an antiparallel bilayer of CdCl2 on GaSe in AbbA CbA stacking (sites lettered from the bottom, anions in capitals, strained to a common lattice) was studied in rev-vdW-DF2 (remark: not checked against measurements), where its absolute VBM position (referenced to the vacuum above) equals -5.916 eV and its CB edge position vs. top vacuum level equals -4.367 eV.
The etch step (*Ge)2(*GeI)GeI + Cl2(g) → (*Ge)2GeICl + *GeICl (Cl2 breaking the Ge-Ge dimer bond) on (2×1)-reconstructed Ge(100) carrying one I on every dimer atom (1.28 nm² cell) was studied in r²SCAN+rVV10, where its length of the new Ge-Cl bond in the product (shorter of two) equals 2.26 Å and its length of the new Ge-Cl bond in the product (longer of two) equals 2.34 Å.
Germanium at the aluminum position neighboring germanium at the aluminum position in α-aluminum oxide (in its lowest form at each charge) was studied in DFT-HSE06 (remark: not checked against measurements), where its change in defect formation energy at -1.5% volumetric strain under hydrostatic deformation, charge state 0 equals 315 meV, its change in defect formation energy at +1.5% volumetric strain under hydrostatic deformation, charge state 0 equals -308 meV, its ΔE<sub>form</sub> (-2% biaxial strain, (001) plane, q = 0) equals 760 meV, its ΔE<sub>form</sub> (+2% biaxial strain, (001) plane, q = 0) equals -768 meV, its change in defect formation energy at -1% strain under uniaxial stress along [100] for charge state 0, most favorable orientation equals 132 meV and its change in defect formation energy at +1% strain under uniaxial stress along [100] for charge state 0, most favorable orientation equals -140 meV.
Within DFT-HSE06, ruthenium at the zirconium position in monoclinic zirconium dioxide (space group P2<sub>1</sub>/c) (charge +1, spin 3/2, about C1 symmetry, nucleus: Ru with 6 O at 1.87 to 2.06 Å, part of the defect and with the most spin) (remark: transition-metal guests' couplings missed their lab check; the orbital term is left out, and may be large) is found to have a ¹⁰¹Ru isotropic hyperfine constant of 68.7 MHz and an axial HFC constant b for Ru-101 (A<sub>parallel</sub> = a + 2b) of -2.07 MHz.
C<sub>i</sub> diffusion in hexagonal osmium (space group P6<sub>3</sub>/mmc) was studied in r²SCAN+rVV10 on rescaled r²SCAN geometries (remark: the same calculation in r2SCAN missed its lab check on diffusivities), where its migration energy for three-dimensional diffusion excluding zero-point energy equals 1.68 eV and its E<sub>m</sub> for 3D diffusion (incl. r2SCAN ZPE) equals 1.67 eV.
Within HSE06-D3(BJ)//r²SCAN+rVV10, the etch step (*Si)3Si(OH) + HF(g) + HF(g) → (*Si)2SiF(OH) + *SiH + HF(g) (HF breaking the Si-Si back bond, with a second HF as the proton's relay) on Si(111), with one OH on each top Si atom (1.15 nm² cell) (remark: not checked against measurements; a better way to the gas may need less) is found to have a desorption energy E<sub>des</sub> of the volatile product of 0.44 eV.
the gas-phase dissociative ionization e⁻ + Mo(NtBu)(NMe2)2 → Mo(NtBu)(NMe2) + NMe2⁺ (rearranged) + 2 e⁻ was studied in B2GP-PLYP-D3(BJ)//ωB97X-D3(BJ) (remark: not checked against measurements; a ground state's spin is unsure), where its thermochemical threshold at 0 K equals 9.17 eV.
The etch step (*O)3Si(CH3) + HF(g) + NH3(g) → (*O)3SiF + CH4(g) + NH3(g) (HF replacing CH3, with NH3 as the proton's relay) on (101) α-cristobalite SiO<sub>2</sub> bearing 4.9 CH<sub>3</sub> groups bonded to Si per nm² (1.63 nm² cell) was studied in RPBE//r²SCAN+rVV10 (remark: not checked against measurements), where its pre-reaction coadsorption energy of the two molecules (negative values indicate binding) equals -0.27 eV, its ΔE<sub>rxn</sub> with reactants and products at infinite separation equals -1.65 eV, its E(adsorbed products) − E(separated reactants) equals -1.36 eV and its ΔE<sub>des</sub> for removal of both gas-phase products equals -0.28 eV.
An O atom (neighbours Ga at 1.82 Å (which has 4 O), Ga at 1.84 Å (4 O), In at 2.52 Å (6 O)) in amorphous In-Ga oxide (In:Ga = 1:2) (defect-free, quenched sample 7, 1 eV broadening, energy scale calibrated to ZnO's measured peak) was studied in r²SCAN with a full core hole (remark: not checked against measurements; a learned potential made the glass), where its O K-edge σ<sub>abs</sub> at peak 1 of 2 equals 0.93 Mb and its O K-edge XANES peak height (absolute cross section, 2nd of 2 peaks) equals 1.20 Mb.
Within HSE06 on r²SCAN geometries, AlN:Te (P63mc, [Te] = 1.3×10²¹ cm⁻³, 2.78% of N sites) (periodic array of neutral dopants, at the undoped r2SCAN lattice, site symmetry m, no spin-orbit coupling) (remark: not checked against measurements; one dopant per cell can't show mixed charge states) is found to have a ratio of free-carrier concentration in the host bands to dopant concentration of 0.00.
Within PBE0-D3(BJ)/SMD//B3LYP-D4 with 12 explicit outer waters, the reaction [ReO<sub>3</sub>(OH)(H<sub>2</sub>O)] + C<sub>2</sub>H<sub>2</sub>O<sub>4</sub> ⇌ [ReO<sub>3</sub>(C<sub>2</sub>HO<sub>4</sub>)(H<sub>2</sub>O)<sub>2</sub>] in aqueous solution (ligand, in any protonation state: oxalate) (remark: not checked against measurements, and ωB97M-V/SMD's mean absolute error on binding constants is 2.5 log units; a species may have a lower form) is found to have a log10(K<sub>eq</sub>) at T = 25 °C of -2.3.
interstitial H near the interface of SiO2 on relaxed Si0.25Ge0.75(001) (8.7 Å into the Si0.25Ge0.75 from interface 1, bonded to 1 Ge + 1 Si at charge +1, bonded to 1 Si at charge -1) was studied in HISS (remark: one site in one model; shallow levels aren't counted; its depth differs with its charge), where its most stable defect charge state with the Fermi energy at the valence-band maximum of Si<sub>0.25</sub>Ge<sub>0.75</sub> equals 1 e and its stable charge state for the Fermi level at the Si<sub>0.25</sub>Ge<sub>0.75</sub> conduction band minimum equals -1 e.
carbon on the oxygen site with added hydrogen near the interface of a-Al<sub>2</sub>O<sub>3</sub> on a-InGa<sub>3</sub>Zn<sub>2</sub>O<sub>8</sub> (1.0 Å into the amorphous InGa3Zn2O8 from interface 1) was studied in TASK (remark: one site in one model; a metastable level in HSE06; includes a wider rearrangement of the stack; the same calculation in HSE06 missed its lab check), where its defect level (0/-1) above E<sub>V</sub> of a-InGa<sub>3</sub>Zn<sub>2</sub>O<sub>8</sub> equals 1.49 eV.
gaseous Ta(OEt) (name: ethoxotantalum) was studied in G0W0@ωB97X-D3(BJ)//ωB97X-D3(BJ) (remark: not checked against measurements), where its negative of the energy of occupied level 1 relative to vacuum, counted from the highest, degenerate levels grouped equals 6.3 eV, its negative of the energy of occupied level 2 relative to vacuum, counted from the highest, degenerate levels grouped equals 6.5 eV, its negative of the energy of occupied level 3 relative to vacuum, counted from the highest, degenerate levels grouped equals 7.6 eV, its negative of the energy of occupied level 4 relative to vacuum, counted from the highest, degenerate levels grouped equals 11.8 eV, its negative of the energy of occupied level 5 relative to vacuum, counted from the highest, degenerate levels grouped equals 13.9 eV and its negative of the energy of occupied level 6 relative to vacuum, counted from the highest, degenerate levels grouped equals 14.2 eV.
Within r²SCAN+rVV10//rev-vdW-DF2, the elementary step CH<sub>3</sub>Br* + * → CH<sub>3</sub>* + Br* on W(110) (remark: not checked against measurements) is found to have a reaction energy for separately adsorbed reactants and products of -2.68 eV.
Within RPBE, Mg solute at the (11-23)[1-100] symmetrical tilt grain boundary in hcp Ru (one solute atom per 0.83 nm²) (remark: only its sign in r2SCAN was checked against measurements) is found to have a Rice-Wang embrittlement energy per solute atom, signed negative for embrittlers and positive for cohesion enhancers, solute at its lowest-energy site on either fracture surface of -0.95 eV.
Within DFT-r2SCAN, an In atom (bonded to 5 O; 3.57 Å from the defect) at two interstitial H from a split H2 (charge 0; as one H on metal and a hydroxyl; the metals nearest to either H are In at 1.7 Å, In at 2.7 Å, In at 2.8 Å, In at 2.9 Å and In at 3.2 Å) in In<sub>2</sub>O<sub>3</sub> in the amorphous phase (remark: not checked against measurements; a learned potential made the glass; includes a lasting rearrangement of the glass; with the core hole its sign may differ) is found to have an initial-state In 1s binding energy relative to the average for indium in the defect-free film of -0.01 eV and an initial-state contribution to the In 1s binding energy shift, referenced to the same atom with no defect present of 0.10 eV.
Within TASK, the O interstitial at SiO<sub>2</sub>/polar GaN interfaces (0.8 Å into the amorphous SiO2 from interface 1, the Ga face, (0001), of GaN against SiO2, bonded to 2 Ga + 1 Si at charge +1, bonded to 1 Ga + 1 Si at charge -2) (remark: one site in one model; shallow levels aren't counted; the defect moves or rebonds away from this site) is found to have a most stable defect charge state with the Fermi energy at the valence-band maximum of GaN of 0.00 e and a stable charge state for the Fermi level at the GaN conduction band minimum of -2 e.
Within ωB97M-V//ωB97X-D3(BJ), an intermediate in the gas-phase ligand-exchange reaction In(C<sub>2</sub>H<sub>5</sub>)<sub>2</sub>F + Zn(C<sub>2</sub>H<sub>5</sub>)<sub>2</sub> → In(C<sub>2</sub>H<sub>5</sub>)<sub>3</sub> + Zn(C<sub>2</sub>H<sub>5</sub>)F (singlet, with both the old and the new bonds) (remark: not checked against measurements) is found to have an enthalpy relative to the separated reactants at 298 K of -79.9 kJ mol⁻¹.
Within DD-RSH-CAM, erbium at the titanium position in anatase (titanium dioxide) (remark: a charge may not be stable; this method missed its lab check; 4f levels left out) is found to have a (1+/0) thermodynamic transition level above the valence band edge of 1.63 eV and a (1+/0) thermodynamic transition level below the conduction band edge of 3.03 eV.
Platinum at the indium position in cubic indium phosphide (space group F-43m) (in its lowest form at each charge) was studied in DFT-r2SCAN (remark: the spin is unsure), where its defect relaxation volume for q = 0 equals -13.5 Å³, its strain derivative of the formation energy in charge state 0 under tensile biaxial strain in the (001) plane equals 52 meV/% and its ∂E<sub>form</sub>/∂ε for [110] uniaxial loading with free lateral relaxation, tensile strain positive, charge 0 equals 26 meV/%.
Within optB88-vdW//rev-vdW-DF2, adsorbed HCOO on Mo(321) with preadsorbed I at 5.4 atoms/nm² (1.11 nm² cell) (remark: the same calculation in rev-vdW-DF2 missed its lab check on clean surfaces; the layer rearranges into a higher form than its reference, and a lower one may exist) is found to have a formation energy E<sub>f</sub> with respect to gaseous H<sub>2</sub>O, CH<sub>4</sub> and H<sub>2</sub> of 0.68 eV and an adsorption energy difference from the bare surface (positive if weaker) of 1.27 eV.
monoclinic (P21/c) ZrO2 with Y on 3.12% of the cation sites, Gd on 3.12% of the cation sites and compensating vacancies on 1.56% of the O sites (stress-free, one quasi-random Zr30YGdO63 cell) was studied in r²SCAN+rVV10, where its effective coordination number of oxygen equals 3.4 and its average bond length of O equals 2.146 angstrom.
Within TASK, a regular Si-Si bond with added H and OH near the interface of SiO2 on Si(001) (model 3) (1.6 Å into the Si from interface 1) (remark: one site in one model; a metastable level in HSE06; a lower structure may be missing; its rebonding leaves an atom further out short of a bond; its depth differs with its charge; the same calculation in HSE06 missed its lab check) is found to have an ε(+2/+1) − E<sub>VBM</sub>, Si of 0.15 eV.
An O atom (neighbours In at 2.06 Å (which has 5 O), In at 2.08 Å (5 O), In at 2.36 Å (6 O), In at 2.51 Å (6 O)) in amorphous In-Zn oxide (In:Zn = 1:1) (defect-free, quenched sample 5, 1 eV broadening, energy scale calibrated to ZnO's measured peak) was studied in r²SCAN with half a core hole (remark: such values missed their lab check; a learned potential made the glass), where its E<sub>onset</sub> (O K-edge, σ = 0.25 Mb) equals 531.12 eV, its normalized first moment of the O K-edge XAS spectrum over 528–548 eV equals 538.14 eV, its O K-edge XANES peak energy (peak 1 of 3) equals 533.1 eV, its E<sub>peak</sub> (O K-edge XAS, 2nd of 3 peaks) equals 536.5 eV and its O K-edge XANES peak position (peak 3 of 3) equals 540.2 eV.
Within HSE06 (relaxed in HSE06) + transition-state theory with r²SCAN prefactors, oxygen vacancy in amorphous gallium–zinc oxide (Ga:Zn atomic ratio 1:2) (156-atom sample no. 7) (remark: a learned potential made the glass; not checked against measurements; corrected for the glass's own relaxation) is found to have a log10 of the Arrhenius prefactor of the diffusivity in cm²/s for charge +2 between 100 and 400 °C of -0.5.
Sulfur at the nitrogen position neighboring an aluminum vacancy in wurtzite aluminum nitride (space group P6<sub>3</sub>mc) (charge 0, spin 1, about Cs symmetry, nucleus: N with 4 Al at 1.89 to 1.90 Å, 2.9 Å from the atom with the most spin, mean of 2 alike, the lower in isotropic coupling's size of 2 such) was studied in r²SCAN on HSE06 geometries (remark: in a test radical the isotropic part was over 25% off the all-electron value), where its isotropic part of the nitrogen-14 hyperfine tensor equals 2.07 MHz and its dipolar hyperfine coupling T of ¹⁴N (A∥ = A<sub>iso</sub> + 2T) equals 1.01 MHz.
Within DFT-r2SCAN, an In atom (neighbours O at 2.04, 2.09, 2.11, 2.21 and 2.38 Å; nearest metal Zn at 3.13 Å; 2.57 Å from the defect) at interstitial H (charge +1; as a hydroxyl; nearest metals In at 2.6 Å, In at 2.7 Å, In at 2.7 Å, In at 3.0 Å and In at 3.1 Å) in amorphous In-Ga-Zn oxide (In:Ga:Zn = 4:1:1) (remark: such values missed their lab check, which had only other elements; a learned potential made the glass) is found to have a C_Q (e²qQ/h) of ¹¹⁵In of 349 MHz and a η<sub>Q</sub> of 0.74.
Within harmonic transition-state theory on optB88-vdW//rev-vdW-DF2, the elementary step AlI* → Al* + I* on the Al-terminated (10-11) surface of Ni<sub>2</sub>Al<sub>3</sub> (remark: the same calculation in rev-vdW-DF2 missed its lab check on barriers) is found to have a log10 k<sub>f</sub>(200 °C) in s⁻¹ of 10.6, a log10 k<sub>f</sub>(300 °C) in s⁻¹ of 10.9, a log10 k<sub>f</sub>(400 °C) in s⁻¹ of 11.2, a log10 of the site-normalized backward rate constant in s⁻¹ at unit coverages, 300 °C of 6.9 and a log10 of the reactive uptake coefficient per gas-surface collision at T = 300 °C of 0.0.
An O atom (bonded to 3 Zn at 1.91 to 1.95 Å) in a-Ga-Zn-O (cation ratio Ga:Zn = 1:5) (defect-free, quenched sample 7) was studied in LAK on r²SCAN geometries (remark: such values missed their lab check; a learned potential made the glass), where its C_Q (e²qQ/h) of ¹⁷O equals 2.29 MHz.
Within r²SCAN+rVV10, the reaction Si-CH3 + HBr → Si-Br + CH4 of one molecule with one Si-CH3 bond in methyl-terminated OSG (SiCOH) with Me/Si ≈ 0.33 (Si<sub>30</sub>C<sub>10</sub>O<sub>55</sub>H<sub>30</sub> cell) (at one 1.83 Å bond picked for a low transition state, with the attacked Si bonded to 3 O and 1 C, and the leaving C to 3 H and 1 Si at angles of 110°, 110° and 112° to the bond, before the molecule comes) (remark: the glass is a bond-switching model) is found to have a Bader effective charge of the Si being attacked of 3.17 e and a QTAIM charge of the leaving C atom of -0.77 e.
Within LAK on r²SCAN geometries, a Zn atom (bonded to 4 O at 1.94 to 1.98 Å) in a-In-Zn-O (cation ratio In:Zn = 2:1) (defect-free, quenched sample 3) (remark: such values missed their lab check; a learned potential made the glass) is found to have a zinc-67 quadrupolar coupling C_Q of 18.5 MHz.